Computed values

Ti2Sn3C5 (space group P3m1) by GLLB-SC → CBM effective mass 0.75 mₑ
CoPd3 (space group P4/mmm, #123), biaxial ε∥ = -1%, (001) plane by r²SCAN → magnetization M 0.73 μB/atom; vs observed: unstrained CoPd3 (phase not stated): saturation moment per atom 0.85 μB (extrapolated to 0 K and infinite field, magnetic induction)
HfNbO4 (space group I-4m2, #119), at 16 GPa by WC → calculated Eg 0.00 eV
tetragonal scheelite bismuth vanadium tetraoxide (space group I4_1/a, #88), biaxial ε∥ = -1.5%, (110) plane by rev-vdW-DF2 → calculated lowest direct band-gap energy E_dir 2.172 eV
Cu3AsSe4 (space group I-42m) by r²SCAN (remark: without LO-TO splitting) → maximum zone-center phonon frequency (no LO-TO splitting) 227 cm-1
Sc2GeSi2 (space group P4/mbm, #127) by DFT-LDA → ΔEf -0.68 eV/atom
MgLaNiSi2 (space group I-4m2, #119) by r2SCAN+rVV10 → electronic DOS in a window of about ±0.2 eV centered on the Fermi energy 0.290 states/eV per atom
Sr2LaBiO6 (space group R-3, #148) by r²SCAN → CBM effective mass 0.69 mₑ
RbTlTe (space group R3m, #160) by GGA-PBEsol → hole effective mass mh* harmonically averaged over directions 0.667 mₑ, G_VRH 5.56 GPa, Young's modulus (Voigt–Reuss–Hill average) 14.70 GPa, elastic stiffness coefficient c11 17.61 GPa, elastic stiffness coefficient c12 9.10 GPa
LiLa2C3O9F (space group P-6m2, #187) by SevenNet-l3i5 (machine-learned potential) (remark: without LO-TO splitting) → maximum zone-center phonon frequency (no LO-TO splitting) 1447 cm-1
AsSeI (space group P3m1) by rev-vdW-DF2 → density 5.435 g/cm^3, mean nearest-neighbour distance 2.770 angstrom, a 3.906 angstrom, c-axis lattice parameter 6.493 angstrom, mean distance between the iodine site and the 3 closest atoms 3.011 angstrom
Mg4SnZnO6 (space group P-3m1, #164) by AM05 → hole effective mass mh* harmonically averaged over directions 1.615 mₑ
TiSiC2 (space group P3m1, #156) by PET-OMat-S (machine-learned potential) → elastic stiffness coefficient c44 66.61 GPa, Voigt-Reuss-Hill Poisson ratio ν_VRH 0.303, speed of sound (longitudinal, polycrystalline) 9.045 km/s, transverse elastic wave velocity in the polycrystal 4.809 km/s, θD^el 701.3 K
D022 VNi3 (space group I4/mmm), +3.38% shear strain between [100] and [001] by MEAM (force field) (remark: without LO-TO splitting) → maximum zone-center phonon frequency (no LO-TO splitting) 428 cm-1
GeSSe (space group Cmmm, #65) by DFT-LDA → average volume per atom 23.8 Å3/atom
In2CF2 (space group P-3m1, #164) by GGA-PBEsol → lowest ω_opt(Γ) (< 0 if imaginary) 112.5 cm-1
platinum monogermanide (space group P2_13, #198) by r²SCAN (remark: without LO-TO splitting) → maximum zone-center phonon frequency (no LO-TO splitting) 185 cm-1
Cu2HgGeS2Te2 (space group C2, #5) by GGA-PBEsol → bulk modulus B 64 GPa
nickel disilicide (space group Pnnm, #58) by HSE → electronic DOS in a window of about ±0.2 eV centered on the Fermi energy 0.227 states/eV per atom
Ca2Pd3Sn2 (space group R3m, #160) by r²SCAN → ρph(300 K) in the ab plane 33.41 micro-ohm cm, phonon-limited electrical resistivity ρc at 300 K 45.35 micro-ohm cm, λep 0.629, electron MFP at 300 K 4.812 nm
InGa2P2As (space group I-4m2, #119) by GGA-PBEsol → transverse elastic wave velocity in the polycrystal 2.947 km/s, θD^el 344.8 K
Ca2N2F (space group C2/c, #15), (001) in-plane biaxial strain of +2%, no out-of-plane cell relaxation by GGA-PBEsol → electronic DOS in a window of about ±0.2 eV centered on the Fermi energy 0.287 states/eV per atom, total energy per atom referenced to zero strain 5.447 meV/atom, average in-plane stress (tensile positive) 2.873 GPa
Ni2As (space group Immm) by GGA-PBEsol → ΔEf -0.23 eV/atom
Mo2Ru3Al (space group Cmmm) by GGA-PBEsol (remark: without LO-TO splitting) → maximum zone-center phonon frequency (no LO-TO splitting) 385 cm-1